Ti3VO8 (space group Immm) (+0.75% biaxial strain in the (100) plane) was studied in DFT-PBEsol, where its DOS within ~0.4 eV of EF equals 0.312 states/eV per atom, its spin polarization P close to the Fermi level equals 77.94 %, its maximum local spin moment equals 0.827 μ_B, its ΔE vs. the undeformed cell equals 1.137 meV atom⁻¹ and its average in-plane stress (σxx + σyy)/2 (tensile > 0) equals 2.741 GPa.

InB6N4As3 (space group Imm2, orthorhombic) (-0.8% biaxial strain in the (010) plane) was studied in GFN1-xTB (tight binding), where its DOS within ~0.4 eV of EF equals 0.072 states/eV per atom.

MgCrIn4Se8 (space group R3m, rhombohedral) was studied in DFT-PBEsol, where its DOS within ~0.4 eV of EF equals 0.221 states/eV per atom, its spin polarization P close to the Fermi level equals 9.91 % and its maximum local spin moment equals 3.154 μ_B.

Within DFT-HSE06, Mn2FePtNi4Pd4 (space group P1, triclinic) is found to have a DOS within ~0.4 eV of EF of 0.277 states/eV per atom, a spin polarization P close to the Fermi level of -10.27 % and a maximum local spin moment of 4.364 μ_B.

Within DFT (LDA), MnPd2 (space group Pnma, orthorhombic) is found to have a DOS within ~0.4 eV of EF of 0.559 states/eV per atom and a maximum local spin moment of 3.834 μ_B. As measured, MnPd2 (Pnma) has an ordered moment of 4 μB (orthorhombic, powder, for Mn, sample with 32 at% Mn, neutron diffraction).

Within DFT-PBEsol, Ca3Fe2CuO8 (space group Pmmm, orthorhombic) is found to have a DOS within ~0.4 eV of EF of 0.242 states/eV per atom, a spin polarization P close to the Fermi level of -37.82 % and a maximum local spin moment of 2.482 μ_B.

VMoS4 (space group C2/m) was studied in r2SCAN+D3(BJ), where its DOS within ~0.4 eV of EF equals 0.505 states/eV per atom.

Within DFT (LDA), Mo3PtS7Te (space group Pm, monoclinic) is found to have a DOS within ~0.4 eV of EF of 0.157 states/eV per atom.

Y2Ru6Al3B (space group P-6m2, hexagonal) was studied in mTASK, where its DOS within ~0.4 eV of EF equals 0.891 states/eV per atom.

As4SeS (space group P-3m1, trigonal) was studied in DFT-HSE06, where its DOS within ~0.4 eV of EF equals 0.335 states/eV per atom.

RhMn (space group Pm-3m, cubic) was studied in MS2 (remark: not the ground state; doubtful: the cell's symmetry or starting geometry may have kept it from a lower structure), where its DOS within ~0.4 eV of EF equals 1.021 states/eV per atom and its maximum local spin moment equals 3.730 μ_B. When RhMn (tetragonal CuAu (L1_0) type, P4/mmm) is measured, the ordered moment is 2.3 μB (for Mn, 77 K, neutron diffraction).

ScTaRu (space group Pmmm, orthorhombic) was studied in DFT-PBEsol, where its DOS within ~0.4 eV of EF equals 0.758 states/eV per atom.

W6Ni7 (space group R-3m, rhombohedral) was studied in WC, where its DOS within ~0.4 eV of EF equals 1.079 states/eV per atom.

YNi4B (space group P6/mmm, hexagonal) (+1% biaxial strain in the (0001) plane) was studied in SCAN, where its DOS within ~0.4 eV of EF equals 0.591 states/eV per atom.

Within vdW-DF-cx, MoReTe4 (space group Pmmn, orthorhombic) is found to have a DOS within ~0.4 eV of EF of 0.391 states/eV per atom.

Ti2TaMoC3 (space group P-1, triclinic) was studied in DFT-r2SCAN, where its DOS within ~0.4 eV of EF equals 0.416 states/eV per atom.